Computed values

- N2O adsorbed on the clean, buckled-dimer Ge(100)-p(2×2) surface, coverage 0.78 × 10¹⁴ cm⁻², molecular state: r2SCAN+rVV10 (remark: at best metastable, as a reacted form is lower in r2SCAN+rVV10) net Bader charge on the adsorbate -0.04 e, vacuum level shift on adsorption -0.09 eV
- Al(C2H5)3 adsorbed on an aluminum-terminated RuAl(100) slab precovered with 15.8 oxygen atoms per nm², simulation cell of 1.07 nm² in the surface plane: rev-vdW-DF2 (remark: the surface itself rearranges; an adsorbed state may be short-lived; it may split as it lands; may include a further rebuilding of the surface) net Bader charge on the adsorbate 0.07 e, work function change on adsorption -0.20 eV, highest harmonic wavenumber of the adsorbate 3033 cm-1
- FeCp2 adsorbed on hydroxylated α-Al2O3(0001), with 15.3 bridging OH per nm², coverage 0.73 × 10¹⁴ cm⁻², molecular state: r2SCAN+rVV10 net Bader charge on the adsorbate -0.01 e, vacuum level shift on adsorption 0.09 eV
- OH on clean Ta(110), coverage 0.81 × 10¹⁴ cm⁻², molecular state: r2SCAN+rVV10 (remark: at best metastable, as a reacted form is lower in r2SCAN+rVV10) net Bader charge on the adsorbate -0.73 e, work function change on adsorption -0.39 eV, magnitude of the adsorbate's Hirshfeld spin moment 0.00 μB
- SiMe3(NHSiMe3) adsorbed on bare Ir(111), coverage 0.98 × 10¹⁴ cm⁻², molecular state: r2SCAN+rVV10 (remark: at best metastable, as a reacted form is lower in r2SCAN+rVV10) net Bader charge on the adsorbate 0.05 e, work function change on adsorption -0.76 eV
- CHCHC(C)O adsorbed on the Ru(10-15) surface: rev-vdW-DF2 net Bader charge on the adsorbate -1.31 e, work function change on adsorption (one adsorbate per 1.35 nm²) -0.09 eV, highest harmonic wavenumber of the adsorbate 3062 cm-1
- atomic S adsorbed on hydroxylated monoclinic HfO2(-111), with 2.3 terminal OH and 2.3 bridging OH per nm², coverage of 0.76 × 10¹⁴ cm⁻²: r2SCAN+rVV10 (remark: a bond of the surface opens) net Bader charge on the adsorbate -0.13 e, vacuum level shift on adsorption 0.22 eV, magnitude of the adsorbate's Hirshfeld spin moment 0.00 μB
- CF3CCHC(CF2)O adsorbed on Al-terminated θ-CuAl2(001): rev-vdW-DF2 net Bader charge on the adsorbate -3.28 e, work function change on adsorption (one adsorbate per 1.83 nm²) 0.41 eV, highest harmonic wavenumber of the adsorbate 3000 cm-1